Computed values

PET-OMat-S (machine-learned potential) predicts that the AuAsTe (100) surface (space group C2/m) (17.2 Å film) has a surface formation energy of 0.42 J/m^2.

HSE predicts that the PtRbO6I (11-20) surface (space group P312) (7.8 Å film) has a surface formation energy of 1.13 J/m^2.

r²SCAN gives the Mo3W2Ta3 (100) surface (space group Immm) (8.0 Å film) a surface formation energy of 3.69 J/m^2.

optB88-vdW predicts that the (100) surface of In2GaAl2As5 (space group C2) (18.5 Å film) (remark: doubtful: it includes the strain energy of another functional's geometry) has a surface formation energy of 0.91 J/m^2.

HSE gives the PtIr8 (101) surface (space group I4/mmm) (6.9 Å film) (remark: doubtful: it includes the strain energy of another functional's geometry) a surface formation energy of 3.12 J/m^2.

MS1 predicts that the ZnCu2Zr (110) surface (space group Fm-3m) (10.8 Å film) (remark: doubtful: it includes the strain energy of another functional's geometry) has a surface formation energy of 1.79 J/m^2.

GGA-PBEsol predicts that the (100) surface of InAl4N5 (space group I-4) (14.2 Å film) has a surface formation energy of 3.47 J/m^2.

HSE predicts that the Zn4Pt5W (101) surface (space group P4/mmm) (8.3 Å film) (remark: doubtful: it includes the strain energy of another functional's geometry) has a surface formation energy of 1.98 J/m^2.

HSE predicts that the Co5ZrHf4 (110) surface (space group P4/mmm) (8.8 Å film) (remark: doubtful: it includes the strain energy of another functional's geometry) has a surface formation energy of 2.36 J/m^2.

r2SCAN+SOC predicts that the Rh4NbHf5 (110) surface (space group P4/mmm) (9.3 Å film) (remark: doubtful: it includes the strain energy of another functional's geometry) has a surface formation energy of 1.82 J/m^2.

PET-OMAD-S (machine-learned potential) predicts that the Mo3Ti (010) surface (space group Immm) (8.8 Å film) has a surface formation energy of 2.75 J/m^2.

HSE12 predicts that the PdTa2 (001) surface (space group Fmmm) (12.8 Å film) (remark: doubtful: it includes the strain energy of another functional's geometry) has a surface formation energy of 3.71 J/m^2.